Calculated properties

| Compound | Case | Theory | Remark | log10 of the surface reaction rate constant relative to the adsorbed state, k in s⁻¹, T = 250 °C |
|---|---|---|---|---|
| aminated m-HfO₂(001) (3.8 μ-NH₂ and 3.8 μ-OH per nm²) | reaction N-H* + Ru(EtCp)2 → N-Ru(EtCp)* + EtCpH (Ru(EtCp)2 = bis(ethylcyclopentadienyl)ruthenium), 1.06 nm² supercell, gas pressure 10 Pa | transition-state theory on optB88-vdW//r2SCAN+rVV10 | r2SCAN+rVV10 missed its lab check on sticking probabilities; crowded by its periodic images; the slab has a lower form; with estimated vibrations | -9.5 |